Calculated properties

compound, case, theory, remark, binding energy (positive if they attract) (Sr_La(0) + Sr_La(+1) → Sr_La–Sr_La(+1)) [eV]
rhombohedral lanthanum aluminate, Sr-on-La substitution paired with a Sr-on-La substitution, HSE06, the host may rearrange around Sr_La–Sr_La(+1), 0.30